First-principles data

reaction Rh(acac)3* → Rh(CH3C(O)CHC(CH2)O)(acac)2* + H* on Rh(111) precovered with 1.3 acac per nm², 1.57 nm² cell, acac: acetylacetonate by rev-vdW-DF2 => C-H distance in the transition state (breaking bond) 1.39 Å, magnitude of the transition state's imaginary frequency (rigid slab) 662 cm-1, net Bader charge on the adsorbate in the transition state -0.70 e, zero-point correction to the forward barrier -0.14 eV
surface reaction CH2C(O)CHC(CH2)O* + O* ⟶ CH2C(O)CHC(CH)O* + OH* on the Ru(0001) slab by rev-vdW-DF2 => C-H distance in the transition state (breaking bond) 1.56 Å, H-O distance in the transition state (forming bond) 1.12 Å, magnitude of the transition state's imaginary frequency (rigid slab) 853 cm-1, net Bader charge on the adsorbate in the transition state -1.74 e, zero-point correction to the forward barrier -0.18 eV
Mo(CH2CHCHCH2)3* → Mo(CH2CHCHCH2)2(CH2CHCCH2)* + H* on Mo(110) by rev-vdW-DF2 => C-H distance in the transition state (breaking bond) 1.64 Å, magnitude of the transition state's imaginary frequency (rigid slab) 963 cm-1, net Bader charge on the adsorbate in the transition state -3.03 e, zero-point correction to the forward barrier -0.15 eV